Calculated properties

InGaZnO4 [P2/m], Ga on Zn's site next to Li on Zn's site, with its cations ordered, in its lowest form at each charge | DD-r2SCAN (remark: not checked against measurements) | (0/1+) CTL above the VBM 0.87 eV | dε(+1/0)/dP, referenced to the VBM -25 meV/GPa | pressure coefficient of E<sub>C</sub> − ε(+1/0) 48 meV/GPa